Simulation summary

[HSE06+SOC] triclinic Ca5As3O12F apatite, hole transport (remark: The holes are so heavy that they may hop rather than move in bands, which the calculation assumes): thermopower at 900 K for a doping level of 1e+18 cm⁻³ = 867 μV K⁻¹, thermopower at 900 K for a doping level of 1e+19 cm⁻³ = 668 μV K⁻¹, thermopower at 900 K for a doping level of 1e+20 cm⁻³ = 470 μV K⁻¹, thermopower at 900 K for a doping level of 1e+21 cm⁻³ = 271 μV K⁻¹
[r2SCAN+SOC] orthorhombic Ti2Y2O7 [Cmc21], conduction electrons: thermopower at 900 K for a doping level of 1e+18 cm⁻³ = -789 μV K⁻¹, thermopower at 900 K for a doping level of 1e+19 cm⁻³ = -590 μV K⁻¹, thermopower at 900 K for a doping level of 1e+20 cm⁻³ = -391 μV K⁻¹, thermopower at 900 K for a doping level of 1e+21 cm⁻³ = -188 μV K⁻¹
[HSE06+SOC] orthorhombic K2SiAs2 [Ibam], hole transport: thermopower at 900 K for a doping level of 1e+18 cm⁻³ = 703 μV K⁻¹, thermopower at 900 K for a doping level of 1e+19 cm⁻³ = 504 μV K⁻¹, thermopower at 900 K for a doping level of 1e+20 cm⁻³ = 308 μV K⁻¹, thermopower at 900 K for a doping level of 1e+21 cm⁻³ = 119 μV K⁻¹
[r2SCAN+SOC] WO3 [P-421m], holes: thermopower at 900 K for a doping level of 1e+18 cm⁻³ = 798 μV K⁻¹, thermopower at 900 K for a doping level of 1e+19 cm⁻³ = 602 μV K⁻¹, thermopower at 900 K for a doping level of 1e+20 cm⁻³ = 405 μV K⁻¹, thermopower at 900 K for a doping level of 1e+21 cm⁻³ = 218 μV K⁻¹
[r2SCAN+SOC] hexagonal BiCuSr [P63/mmc], conduction electrons (remark: The undoped crystal's own electrons and holes change the coefficient by 10 μV/K or more up to 10²⁰ per cm³ at 300 K, up to 10²¹ at 600 K and up to 10²¹ at 900 K, and the second set's often at heavier doping and lower temperature too. Those values hang on the overlap, and on giving electrons and holes the same relaxation time. r2SCAN can close a real gap): thermopower at 900 K for a doping level of 1e+18 cm⁻³ = -21 μV K⁻¹, thermopower at 900 K for a doping level of 1e+19 cm⁻³ = -26 μV K⁻¹, thermopower at 900 K for a doping level of 1e+20 cm⁻³ = -75 μV K⁻¹, thermopower at 900 K for a doping level of 1e+21 cm⁻³ = -161 μV K⁻¹
[r2SCAN+SOC] orthorhombic Sr2Si [Pnma], electrons (remark: The undoped crystal's own electrons and holes change the coefficient by 10 μV/K or more up to 10¹⁹ per cm³ at 900 K, and the second set's often at heavier doping and lower temperature too. Those values hang on the gap, and on giving electrons and holes the same relaxation time. r2SCAN usually makes a gap too narrow. HSE06 gives these bands a gap of 0.83 eV): thermopower at 900 K for a doping level of 1e+18 cm⁻³ = -294 μV K⁻¹, thermopower at 900 K for a doping level of 1e+19 cm⁻³ = -317 μV K⁻¹, thermopower at 900 K for a doping level of 1e+20 cm⁻³ = -173 μV K⁻¹, thermopower at 900 K for a doping level of 1e+21 cm⁻³ = -105 μV K⁻¹
[r2SCAN+SOC] rhombohedral SnCaF6 [R-3], conduction electrons: thermopower at 900 K for a doping level of 1e+18 cm⁻³ = -599 μV K⁻¹, thermopower at 900 K for a doping level of 1e+19 cm⁻³ = -402 μV K⁻¹, thermopower at 900 K for a doping level of 1e+20 cm⁻³ = -212 μV K⁻¹, thermopower at 900 K for a doping level of 1e+21 cm⁻³ = -67 μV K⁻¹
[HSE06+SOC] Al4B6O15 [R3], holes: thermopower at 900 K for a doping level of 1e+18 cm⁻³ = 791 μV K⁻¹, thermopower at 900 K for a doping level of 1e+19 cm⁻³ = 592 μV K⁻¹, thermopower at 900 K for a doping level of 1e+20 cm⁻³ = 394 μV K⁻¹, thermopower at 900 K for a doping level of 1e+21 cm⁻³ = 190 μV K⁻¹
[HSE06+SOC] orthorhombic PtOF2 [Pca21], conduction electrons: thermopower at 900 K for a doping level of 1e+18 cm⁻³ = -725 μV K⁻¹, thermopower at 900 K for a doping level of 1e+19 cm⁻³ = -527 μV K⁻¹, thermopower at 900 K for a doping level of 1e+20 cm⁻³ = -331 μV K⁻¹, thermopower at 900 K for a doping level of 1e+21 cm⁻³ = -157 μV K⁻¹
[r2SCAN+SOC] monoclinic BiIrP [P21/c], conduction electrons (remark: The undoped crystal's own electrons and holes change the coefficient by 10 μV/K or more up to 10¹⁸ per cm³ at 300 K, up to 10¹⁹ at 600 K and up to 10²⁰ at 900 K, and the second set's often at heavier doping and lower temperature too. Those values, of which some even have their sign reversed, hang on the gap, and on giving electrons and holes the same relaxation time. r2SCAN usually makes a gap too narrow. HSE06 gives these bands a gap of 0.44 eV): thermopower at 900 K for a doping level of 1e+18 cm⁻³ = -9 μV K⁻¹, thermopower at 900 K for a doping level of 1e+19 cm⁻³ = -39 μV K⁻¹, thermopower at 900 K for a doping level of 1e+20 cm⁻³ = -183 μV K⁻¹, thermopower at 900 K for a doping level of 1e+21 cm⁻³ = -102 μV K⁻¹
[r2SCAN+SOC] monoclinic IrSbS4 [C2/m], hole transport (remark: The undoped crystal's own electrons and holes change the coefficient by 10 μV/K or more up to 10¹⁸ per cm³ at 900 K, and the second set's often at heavier doping and lower temperature too. Those values hang on the gap, and on giving electrons and holes the same relaxation time. r2SCAN usually makes a gap too narrow. HSE06 gives these bands a gap of 1.78 eV): thermopower at 900 K for a doping level of 1e+18 cm⁻³ = 669 μV K⁻¹, thermopower at 900 K for a doping level of 1e+19 cm⁻³ = 595 μV K⁻¹, thermopower at 900 K for a doping level of 1e+20 cm⁻³ = 399 μV K⁻¹, thermopower at 900 K for a doping level of 1e+21 cm⁻³ = 202 μV K⁻¹
[HSE06+SOC] tetragonal Cu2CaF8 [I422], conduction electrons: thermopower at 900 K for a doping level of 1e+18 cm⁻³ = -836 μV K⁻¹, thermopower at 900 K for a doping level of 1e+19 cm⁻³ = -638 μV K⁻¹, thermopower at 900 K for a doping level of 1e+20 cm⁻³ = -439 μV K⁻¹, thermopower at 900 K for a doping level of 1e+21 cm⁻³ = -242 μV K⁻¹
[r2SCAN+SOC] monoclinic InAgTeSe [Cc], conduction electrons (remark: The undoped crystal's own electrons and holes change the coefficient by 10 μV/K or more up to 10¹⁸ per cm³ at 900 K, and the second set's often at heavier doping and lower temperature too. Those values hang on the gap, and on giving electrons and holes the same relaxation time. r2SCAN usually makes a gap too narrow. HSE06 gives these bands a gap of 0.81 eV): thermopower at 900 K for a doping level of 1e+18 cm⁻³ = -203 μV K⁻¹, thermopower at 900 K for a doping level of 1e+19 cm⁻³ = -147 μV K⁻¹
[r2SCAN+SOC] CuPt-ordered GaInAs2, conduction electrons (remark: The undoped crystal's own electrons and holes change the coefficient by 10 μV/K or more up to 10¹⁸ per cm³ at 600 K and up to 10¹⁹ at 900 K, and the second set's often at heavier doping and lower temperature too. Those values hang on the gap, and on giving electrons and holes the same relaxation time. r2SCAN usually makes a gap too narrow. HSE06 gives these bands a gap of 0.38 eV): thermopower at 900 K for a doping level of 1e+18 cm⁻³ = -88 μV K⁻¹, thermopower at 900 K for a doping level of 1e+19 cm⁻³ = -114 μV K⁻¹
[r2SCAN+SOC] La2ScSbO7 [Imma], holes: thermopower at 900 K for a doping level of 1e+18 cm⁻³ = 735 μV K⁻¹, thermopower at 900 K for a doping level of 1e+19 cm⁻³ = 537 μV K⁻¹, thermopower at 900 K for a doping level of 1e+20 cm⁻³ = 340 μV K⁻¹, thermopower at 900 K for a doping level of 1e+21 cm⁻³ = 158 μV K⁻¹
[r2SCAN+SOC] Ba2DySbO6 [Fm-3m], electrons: thermopower at 900 K for a doping level of 1e+18 cm⁻³ = -565 μV K⁻¹, thermopower at 900 K for a doping level of 1e+19 cm⁻³ = -371 μV K⁻¹, thermopower at 900 K for a doping level of 1e+20 cm⁻³ = -206 μV K⁻¹, thermopower at 900 K for a doping level of 1e+21 cm⁻³ = -102 μV K⁻¹
[HSE06+SOC] orthorhombic SnAu2SrS4 [I222], conduction electrons: thermopower at 900 K for a doping level of 1e+18 cm⁻³ = -526 μV K⁻¹, thermopower at 900 K for a doping level of 1e+19 cm⁻³ = -330 μV K⁻¹, thermopower at 900 K for a doping level of 1e+20 cm⁻³ = -153 μV K⁻¹, thermopower at 900 K for a doping level of 1e+21 cm⁻³ = -62 μV K⁻¹
[HSE06+SOC] MgScRhO4 [Imma], electrons: thermopower at 900 K for a doping level of 1e+18 cm⁻³ = -652 μV K⁻¹, thermopower at 900 K for a doping level of 1e+19 cm⁻³ = -456 μV K⁻¹, thermopower at 900 K for a doping level of 1e+20 cm⁻³ = -275 μV K⁻¹, thermopower at 900 K for a doping level of 1e+21 cm⁻³ = -142 μV K⁻¹
[HSE06+SOC] Ba6Te5Se [C2/m], electrons: thermopower at 900 K for a doping level of 1e+18 cm⁻³ = -627 μV K⁻¹, thermopower at 900 K for a doping level of 1e+19 cm⁻³ = -429 μV K⁻¹, thermopower at 900 K for a doping level of 1e+20 cm⁻³ = -235 μV K⁻¹, thermopower at 900 K for a doping level of 1e+21 cm⁻³ = -79 μV K⁻¹
[r2SCAN+SOC] rhombohedral V2Ba3Se8 [R-3m], hole transport (remark: The undoped crystal's own electrons and holes change the coefficient by 10 μV/K or more up to 10¹⁸ per cm³ at 900 K, and the second set's often at heavier doping and lower temperature too. Those values hang on the gap, and on giving electrons and holes the same relaxation time. r2SCAN usually makes a gap too narrow. HSE06 gives these bands a gap of 1.50 eV): thermopower at 900 K for a doping level of 1e+18 cm⁻³ = 512 μV K⁻¹, thermopower at 900 K for a doping level of 1e+19 cm⁻³ = 441 μV K⁻¹, thermopower at 900 K for a doping level of 1e+20 cm⁻³ = 256 μV K⁻¹, thermopower at 900 K for a doping level of 1e+21 cm⁻³ = 121 μV K⁻¹
[r2SCAN+SOC] triclinic P2S7 [P-1], hole transport: thermopower at 900 K for a doping level of 1e+18 cm⁻³ = 752 μV K⁻¹, thermopower at 900 K for a doping level of 1e+19 cm⁻³ = 554 μV K⁻¹, thermopower at 900 K for a doping level of 1e+20 cm⁻³ = 356 μV K⁻¹, thermopower at 900 K for a doping level of 1e+21 cm⁻³ = 166 μV K⁻¹
[r2SCAN+SOC] Sb2O3 [Pccn], holes: thermopower at 900 K for a doping level of 1e+18 cm⁻³ = 697 μV K⁻¹, thermopower at 900 K for a doping level of 1e+19 cm⁻³ = 499 μV K⁻¹, thermopower at 900 K for a doping level of 1e+20 cm⁻³ = 306 μV K⁻¹, thermopower at 900 K for a doping level of 1e+21 cm⁻³ = 143 μV K⁻¹
[HSE06+SOC] orthorhombic PdP2O6 [Pmna], conduction electrons (remark: The electrons are so heavy that they may hop rather than move in bands, which the calculation assumes): thermopower at 900 K for a doping level of 1e+18 cm⁻³ = -805 μV K⁻¹, thermopower at 900 K for a doping level of 1e+19 cm⁻³ = -607 μV K⁻¹, thermopower at 900 K for a doping level of 1e+20 cm⁻³ = -408 μV K⁻¹, thermopower at 900 K for a doping level of 1e+21 cm⁻³ = -207 μV K⁻¹
[r2SCAN+SOC] rhombohedral ZnCd4Te5 [R3m], hole transport (remark: The undoped crystal's own electrons and holes change the coefficient by 10 μV/K or more up to 10¹⁸ per cm³ at 900 K, and the second set's often at heavier doping and lower temperature too. Those values hang on the gap, and on giving electrons and holes the same relaxation time. r2SCAN usually makes a gap too narrow. HSE06 gives these bands a gap of 1.28 eV): thermopower at 900 K for a doping level of 1e+18 cm⁻³ = 589 μV K⁻¹, thermopower at 900 K for a doping level of 1e+19 cm⁻³ = 413 μV K⁻¹, thermopower at 900 K for a doping level of 1e+20 cm⁻³ = 228 μV K⁻¹, thermopower at 900 K for a doping level of 1e+21 cm⁻³ = 88 μV K⁻¹